Calculated properties

1. CNTi2 (I41/amd), interstitial Cl, Cl takes a site of C and pushes that atom out, under 1 bar of Cl2, if no compound forms: PBEsol on rescaled r²SCAN geometries (remark: not checked against measurements; the lowest interstitial has a host atom off its site, which may take a high barrier to reach; in the undisturbed crystal it would dissolve less, bind to vacancies much more strongly and perhaps move faster; the small cell strains the interstitial, raising its energy) log10 of the solubility in Cl atoms per host atom (100 °C) -86.1, log10 of the solubility in Cl atoms per host atom (400 °C) -49.8, log10 of the solubility in Cl atoms per host atom (800 °C) -32.9
2. RuO2 (P42/mnm), interstitial Cl, Cl takes a site of O and pushes that atom out, under 1 bar each of HCl and H2, if no compound forms: PBEsol on rescaled r²SCAN geometries (remark: not checked against measurements; run without spin, though r2SCAN would give the crystal moments) log10 of the solubility in Cl atoms per host atom (100 °C) -85.2, log10 of the solubility in Cl atoms per host atom (400 °C) -49.5, log10 of the solubility in Cl atoms per host atom (800 °C) -32.9
3. Fe (Im-3m), vacancy-trapped chlorine, ferromagnetic, vacancies in equilibrium, under 1 bar each of HCl and H2, if no compound forms: r²SCAN on rescaled RPBE geometries (remark: not checked against measurements; this functional tends to overestimate metals' moments) log10 of the solubility in Cl atoms per host atom (100 °C) -37.4, log10 of the solubility in Cl atoms per host atom (400 °C) -22.0, log10 of the solubility in Cl atoms per host atom (800 °C) -14.8